crystal  symmetry  system  method  theoretical bandgap energy [eV]
orthorhombic ZrGeO4  No. 65  -  HSE06@PBE  3.07
triclinic CdSnSiGeO7  No. 1  -1% equibiaxial strain in (001)  DFT-PBEsol  2.00